Computed values

Co2Ni6Rh (space group C2/m, monoclinic) by r²SCAN with spin–orbit coupling => orbital contribution to the Co magnetic moment with spins oriented along [1 0 −0.69] 0.093 Bohr magnetons, orbital contribution to the Rh magnetic moment with spins oriented along [1 0 −0.69] 0.067 Bohr magnetons, orbital contribution to the Co magnetic moment with spins oriented along [0.76 0 1] 0.080 Bohr magnetons, orbital contribution to the Rh magnetic moment with spins oriented along [0.76 0 1] 0.063 Bohr magnetons
Ge2N6Sr5 (space group C2/c, monoclinic), native N interstitial (N(i)) by r²SCAN with HSE06 band edges (remark: further charges may be stable) => (3+/2+) charge transition level above the VBM 0.49 eV, (2+/+) charge transition level above the VBM 0.76 eV
FO4PZr (space group C2/c, monoclinic), S substitutional on F (S(F)), growth conditions most conducive to defect formation by r²SCAN with HSE06 band edges (remark: further charges may be stable) => ΔEf(q = +1) with the Fermi energy at the VBM 0.25 eV
Cr0.375Zr0.625O2 (space group P2_1/c, monoclinic), random solid solution by HSE06 => calculated band gap Eg 2.7 eV
Fe2GaO7Sr2Y (space group Cc, monoclinic) by r²SCAN => asymptotic Curie temperature -220 K
BaTi5O11 (space group P21/c), Cl on O's site, site 4e at 0.3 0.59 0.23, in the growth that favours it most by r²SCAN with HSE06 band edges (remark: further charges may be stable) => defect formation energy at mid-gap 0.48 eV
Ba2O6OsPd (space group C2/m, monoclinic) by r²SCAN => Os NQCC (absolute value) 693 MHz, maximum osmium nuclear quadrupole resonance (NQR) frequency 347 MHz
AsCdP (space group I2_12_12_1, orthorhombic), Ge substitutional on P (Ge(P)) by HSE06 => (+/0) charge transition level above the VBM 0.26 eV, (+/0) charge transition level below the CBM 0.89 eV, (0/−) charge transition level above the VBM 0.31 eV, (0/−) charge transition level below the CBM 0.84 eV
AgAl2Au4Mn (space group R-3m, rhombohedral) by r²SCAN with spin–orbit coupling => magnetocrystalline anisotropy coefficient 0.79 MJ/m³, magnetocrystalline anisotropy (MCA) 0.65 meV per magnetic atom
quadruple perovskite CaCu3Mn4O12 (space group Im-3) by r²SCAN => spin wave stiffness parameter Dsw 150 meV Å², exchange stiffness constant 2.9 pJ/m
film of cubic Si(100) on orthorhombic antiperovskite Ba3GeO(010) by r²SCAN+rVV10 => ideal work of separation 2.11 J m-2
BiO8Se2V (space group P2_1/c, monoclinic), using the r²SCAN-relaxed structure by G0W0@r²SCAN => calculated band gap Eg 4.0 eV
Cl3Pu (space group P6_3/m, hexagonal) by r²SCAN and HSE06 => ε(0) 10
Cs3RbAu2Sb2 (space group Pm), 197Au Mössbauer spectrum by r²SCAN+rVV10 => ΔEQ(Au) -5.48 mm/s, EFG Vzz (Au) -51.5 ×10²¹ V/m², η of the EFG at Au 0.15
AuCl2Fr3 (space group Immm, orthorhombic) by r²SCAN+rVV10 => EFG Vzz (Au) 0.74 ×10²¹ V/m², η of the EFG at Au 0.21, Au NQCC (absolute value) 9.77 MHz, maximum gold nuclear quadrupole resonance (NQR) frequency 4.92 MHz
AuSe4Te (space group C2/m, monoclinic) by r²SCAN+rVV10 => EFG Vzz (Au) 33.7 ×10²¹ V/m², η of the EFG at Au 0.13, Au NQCC (absolute value) 445 MHz, maximum gold nuclear quadrupole resonance (NQR) frequency 223 MHz